Computed values

HSE06 predicts that substitutional tungsten on the lanthanum site (W_La) in double perovskite MgLa2GeO6 (1-in-6 replacement) (remark: doubtful: it includes the strain energy of another functional's geometry) has a substitution energy of 8.43 eV.
BEEF-vdW gives Sc2ZrIn in #139 a density of states within about 0.2 eV of the Fermi level of 1.340 states/eV per atom and a mean Fermi velocity of 2.181 10⁵ m/s.
r2SCAN+D3(BJ)-ATM gives the BeZn4S5(11-20) surface in #160 (film thickness 3.7 Å) a calculated band gap of 3.63 eV.
GAM gives Nb4Co4Ga2SbAs in #82 (remark: doubtful: it includes the strain energy of another functional's geometry) a formation energy of -0.01 eV per atom.